gaseous [Li(NH2)]2 was studied in PBE0-D3(BJ), where its interatomic distance between the central lithium atom and the nitrogen atom of the ligand equals 1.912 Å, its intrinsic atomic orbital charge on the central Li equals 0.82 e, its Q_Bader of the central Li equals 0.89 e and its d(M···M), M = central atom equals 2.278 Å.